{"formula": "ordered Ba₀.₅Sr₀.₅", "sg": "Fd3̄m, No. 227", "xc": "HSE06", "mean density of states in a window of roughly ±0.2 eV centred on E_F [states/eV per atom]": 1.291, "Fermi-surface average of v_F [10⁵ m/s]": 2.942}
{"formula": "CuAuSn", "sg": "R-3m", "xc": "WC", "mean density of states in a window of roughly ±0.2 eV centred on E_F [states/eV per atom]": 0.355}
{"formula": "TiAl3-type Pt₃V", "case": "+3% biaxial strain parallel to (100), zero out-of-plane strain", "xc": "r2SCAN", "mean density of states in a window of roughly ±0.2 eV centred on E_F [states/eV per atom]": 0.803, "Fermi-surface average of v_F [10⁵ m/s]": 3.834, "spin polarization P close to the Fermi level [%]": 46.47, "max. atomic spin moment m_s [μ_B]": 1.517, "strain energy [meV atom⁻¹]": 42.19, "average in-plane stress (tensile positive) [GPa]": 14.02, "lab value": "unstrained Pt3V (phase not stated): ordered moment = 1 μB (for V, 1.7 K, atomically ordered)"}
{"formula": "Ge3Sn", "sg": "R-3m", "xc": "LAK", "mean density of states in a window of roughly ±0.2 eV centred on E_F [states/eV per atom]": 0.025}
{"formula": "RuTi₃", "sg": "Immm, No. 71", "case": "-1% (001) biaxial strain", "xc": "HLE17", "mean density of states in a window of roughly ±0.2 eV centred on E_F [states/eV per atom]": 1.258, "Fermi-surface average of v_F [10⁵ m/s]": 2.570}
{"formula": "NSnTi₂", "sg": "R3m, No. 160", "xc": "WC", "mean density of states in a window of roughly ±0.2 eV centred on E_F [states/eV per atom]": 0.615, "Fermi-surface average of v_F [10⁵ m/s]": 3.591}
{"formula": "GeIrRuSi", "sg": "P4mm, No. 99", "xc": "PBEsol", "mean density of states in a window of roughly ±0.2 eV centred on E_F [states/eV per atom]": 0.484, "Fermi-surface average of v_F [10⁵ m/s]": 4.874, "Hill shear modulus [GPa]": 62.71, "aggregate Young's modulus Y (VRH) [GPa]": 173.2, "elastic stiffness c11 [GPa]": 411.2, "elastic stiffness c12 [GPa]": 129.5}
{"formula": "V4CN", "sg": "C2/m", "case": "on the lattice of Ta4CN", "xc": "MS-PBEl", "mean density of states in a window of roughly ±0.2 eV centred on E_F [states/eV per atom]": 0.773}
{"formula": "GeMnN₂", "sg": "P6₃/mmc, No. 194", "xc": "LDA", "mean density of states in a window of roughly ±0.2 eV centred on E_F [states/eV per atom]": 0.729, "spin polarization P close to the Fermi level [%]": 26.24, "max. atomic spin moment m_s [μ_B]": 1.770, "lab value": "GeMnN2 (phase not stated): ordered moment = 4.8 μB (for Mn, 4.2 K)"}
{"formula": "Mo₃Ta₄", "sg": "R3̄m, No. 166", "case": "constrained to the V₄Mo₃ lattice", "xc": "AM05", "mean density of states in a window of roughly ±0.2 eV centred on E_F [states/eV per atom]": 0.478}
{"formula": "CdRh2", "sg": "Fd-3m", "xc": "LDA", "mean density of states in a window of roughly ±0.2 eV centred on E_F [states/eV per atom]": 1.207}
{"formula": "In₂Te", "sg": "P3̄m1, No. 164", "xc": "HSE06", "mean density of states in a window of roughly ±0.2 eV centred on E_F [states/eV per atom]": 0.273, "Fermi-surface average of v_F [10⁵ m/s]": 8.509}
{"formula": "As₄Pb₂SiSn", "sg": "I4̄, No. 82", "case": "constrained to the Cd₂SnSiAs₄ lattice", "xc": "WC", "mean density of states in a window of roughly ±0.2 eV centred on E_F [states/eV per atom]": 0.320}
{"formula": "AsAuPt₆", "sg": "Fm3̄m, No. 225", "xc": "HSE06", "mean density of states in a window of roughly ±0.2 eV centred on E_F [states/eV per atom]": 0.684}
{"formula": "CScTeY", "sg": "P6₃mc, No. 186", "case": "constrained to the YScCSe lattice", "xc": "PBEsol", "mean density of states in a window of roughly ±0.2 eV centred on E_F [states/eV per atom]": 0.211}
{"formula": "PtSe₆SnTi", "sg": "P3m1, No. 156", "xc": "rVV10", "mean density of states in a window of roughly ±0.2 eV centred on E_F [states/eV per atom]": 0.263, "Hill shear modulus [GPa]": 20.51, "aggregate Young's modulus Y (VRH) [GPa]": 52.86, "elastic stiffness c11 [GPa]": 113.9, "elastic stiffness c12 [GPa]": 36.20, "elastic stiffness c13 [GPa]": 22.85}
{"formula": "Ga₂N₅Sc₂Y", "sg": "I4/mmm, No. 139", "case": "constrained to the YSc₂In₂N₅ lattice", "xc": "PBEsol", "mean density of states in a window of roughly ±0.2 eV centred on E_F [states/eV per atom]": 0.057}
{"formula": "Ta2Ru2CN", "sg": "Pm", "xc": "vdW-DF2", "mean density of states in a window of roughly ±0.2 eV centred on E_F [states/eV per atom]": 0.568}
{"formula": "Lu₃MgO", "sg": "Pmmm, No. 47", "case": "constrained to the MgSc₃O lattice", "xc": "PBEsol", "mean density of states in a window of roughly ±0.2 eV centred on E_F [states/eV per atom]": 0.654, "free-carrier plasma energy averaged over all directions [eV]": 4.187, "product of resistivity and electron mean free path, averaged over directions [10⁻¹⁶ Ω m²]": 12.62}
{"formula": "C₂NbSiTa₂", "sg": "I4mm, No. 107", "xc": "PBEsol", "mean density of states in a window of roughly ±0.2 eV centred on E_F [states/eV per atom]": 0.260, "Hill shear modulus [GPa]": 105.4, "aggregate Young's modulus Y (VRH) [GPa]": 270.8, "elastic stiffness c11 [GPa]": 420.3, "elastic stiffness c12 [GPa]": 192.3, "elastic stiffness c13 [GPa]": 93.41}
{"formula": "CuP₃Pb₂", "sg": "Imm2, No. 44", "xc": "LAK", "mean density of states in a window of roughly ±0.2 eV centred on E_F [states/eV per atom]": 0.132}
{"formula": "Ge₂Si₂TiV", "sg": "F222, No. 22", "xc": "HSE06", "mean density of states in a window of roughly ±0.2 eV centred on E_F [states/eV per atom]": 0.236}
{"formula": "InPdPtSc", "sg": "F4̄3m, No. 216", "xc": "PBEsol", "mean density of states in a window of roughly ±0.2 eV centred on E_F [states/eV per atom]": 0.472, "Fermi-surface average of v_F [10⁵ m/s]": 6.665, "Hill shear modulus [GPa]": 37.87, "aggregate Young's modulus Y (VRH) [GPa]": 104.8, "Poisson's ratio (Voigt–Reuss–Hill average)": 0.384}
{"formula": "Y4InZn", "sg": "P4/mmm", "xc": "rSCAN", "mean density of states in a window of roughly ±0.2 eV centred on E_F [states/eV per atom]": 1.130}